Calculated properties

HSE06, on the structure from r2SCAN+U, of the electrons alone, at long wavelengths gives Gd2W4O15 [P2_1/c, No. 14] a birefringence of 0.049 and a refractive index of 1.782.
r2SCAN0, of the electrons alone, at long wavelengths gives Na5AlO4 [Pbca, No. 61] a birefringence of 0.016 and a refractive index of 1.544.
HSE06, on the structure from r2SCAN, of the electrons alone, at long wavelengths predicts that Cu2MnSiS4 [I-4, No. 82] has a birefringence of 0.003 and a refractive index of 2.453.
HSE06, on the structure from r2SCAN+U, of the electrons alone, at long wavelengths predicts that NaCeMo2O8 [I-4, No. 82] has a birefringence of 0.014 and a refractive index of 1.937.
r2SCAN, of the electrons alone, at long wavelengths gives Sc3O4Br [Cmcm, No. 63] a birefringence of 0.033 and a refractive index of 2.095.
HSE06, on the structure from r2SCAN+U+rVV10, of the electrons alone, at long wavelengths gives LuMoO4 [C2/c] a birefringence of 0.176 and a refractive index of 2.193.
r2SCANh, of the electrons alone, at long wavelengths predicts that LiPN2 [I-42d] has a birefringence of 0.042 and a refractive index of 1.972.
r2SCAN, of the electrons alone, at long wavelengths predicts that AgAl3As2Te2 [P-4m2, No. 115] has a birefringence of 0.069 and a refractive index of 2.829.